compound, space group, method, valence spin splitting [meV], conduction spin splitting [meV]
TiHSeBr, "R3m, no. 160", r2SCAN + spin-orbit coupling, 130, 16